First-principles data

| Compound | Symmetry | Case | Method | Remark | Result |
|---|---|---|---|---|---|
| TaTiZnGa | I-4m2, no. 119 | - | r²SCAN | - | mean atomic volume 15.5 Å^3/atom |
| KSrSb | F-43m, no. 216 | - | GGA-PBEsol | - | lowest q = 0 optical phonon frequency ν_opt (minus sign if imaginary) 105.4 cm^-1; mean κ_lat (T = 300 K) 2.983 W/mK; average lattice thermal conductivity of the isotopically pure crystal at 300 K 2.997 W/mK |
| BaAg4As2 | R-3m, no. 166 | - | r²SCAN | without LO-TO splitting | highest Γ-point phonon frequency 161 cm^-1 |
| BaAuIn2Si | I4mm, no. 107 | - | GGA-PBEsol | - | ρ(300 K) 23.4 μΩ-cm |
| Cd2Hg3STe4 | Cm, no. 8 | -1.6% uniaxial strain along [010] | N12 | - | strain energy per atom 1.212 meV/atom; longitudinal stress in uniaxial tension (+) or compression (−) -0.675 GPa |
| In3S | R-3m | on the lattice of In3Se | GGA-PBEsol | - | density of states within about 0.2 eV of the Fermi energy 0.365 states/eV per atom; average band velocity magnitude at EF 8.641 10⁵ m/s; intraband plasma frequency ωp (isotropic average) 5.599 eV; Drude plasma energy ħω_p along the c axis 5.875 eV; bulk resistivity × MFP, directional mean 15.18 10⁻¹⁶ Ω m²; resistivity–mean free path product in the basal plane 16.56 10⁻¹⁶ Ω m² |
| LiZrPtGa | F-43m, no. 216 | +3% biaxial strain in the (001) plane | PET-MAD-S 1.6 (machine-learned potential) | - | mean atomic volume 16.1 Å^3/atom |
| RbBrF2 | P6_3/mmc, no. 194 | - | r²SCAN | without LO-TO splitting | highest Γ-point phonon frequency 504 cm^-1 |
| K2NaIrH6 | Fm-3m, no. 225 | +1.6% biaxial strain in the (110) plane, other dimensions held | GGA-PBEsol | - | εs 9.7 |
| Mo2GaC | R3m | - | r2SCAN+rVV10 | - | ΔHf -0.16 eV atom⁻¹ |
| BaGaNbO5 | C2/c, no. 15 | - | r2SCAN+D3(BJ) | - | calculated bandgap 3.42 eV |
| SrCaBi2O6 | R3, no. 146 | -2.25% biaxial strain in the (10-10) plane, other dimensions held | GGA-PBEsol | - | εs 19.7 |